We ran r2SCAN on HfTiN2S (I4mm) (+0.5% biaxial strain in the (001) plane) and found that its strain energy is 0.605 meV/atom and its avg. in-plane stress (+ = tension) is 1.073 GPa.

When monoclinic CdSSe₅Zn₅ (No. 8) (shear strain of +2.4% between the [001] and [010] directions) is calculated with r2SCAN, the strain energy is 0.985 meV/atom and the shear stress τ is 0.569 GPa.

When cubic hafnium(IV) nitride (No. 220) (uniaxially strained by -1.5% along [110]) is calculated with r2SCAN, the strain energy is 2.444 meV/atom and the uniaxial stress (tension positive) is -5.050 GPa.

When β-tin(II) telluride (uniaxially strained by +3% along [110]) is calculated with BLYP, the strain energy is 4.661 meV/atom and the uniaxial stress (tension positive) is 1.383 GPa.